{"compound": "LiBaSb", "space_group": "P4/nmm", "method": "HSE", "calculated band gap [eV]": 0.78}
{"compound": "Sr2CaBN3", "space_group": "P4/mmm", "method": "HSE", "calculated smallest direct gap [eV]": 1.734}
{"compound": "WMo3C4", "space_group": "Pmm2", "method": "HISS", "calculated band gap [eV]": 0.00}
{"compound": "LuInO3", "space_group": "P21/m", "system": "in the LuYO3 lattice", "method": "r²SCAN", "lowest optical phonon at the zone centre (negative if imaginary) [cm⁻¹]": 85.67, "mean electronic relative permittivity": 3.855, "long-wavelength refractive index (mean over directions)": 1.963}
{"compound": "NaAgCdSiO4", "space_group": "I-4", "method": "GGA-PBEsol", "hole mass (harmonic mean over directions) [m_e]": 3.212, "shear modulus (Hill average) [GPa]": 20.06, "Young's modulus (Hill average) [GPa]": 56.15, "elastic constant C11 [GPa]": 122.2, "elastic constant C12 [GPa]": 96.00}
{"compound": "ScAu4Sn", "space_group": "F-43m", "method": "GAM", "volume [Å³/atom]": 21.2}
{"compound": "V2SiMoC4", "space_group": "P3m1", "system": "-0.5% (0001) biaxial strain", "method": "SCAN+rVV10", "density of states within about 0.2 eV of the Fermi level [states/eV per atom]": 0.448, "energy relative to the unstrained cell [meV/atom]": 0.664, "mean in-plane stress, positive in tension [GPa]": -1.758}
{"compound": "TiAs2S6", "space_group": "R3", "system": "+0.75% biaxial strain in the (0001) plane", "method": "r2SCAN+D3(BJ)", "energy relative to the unstrained cell [meV/atom]": 0.710, "mean in-plane stress, positive in tension [GPa]": 0.633}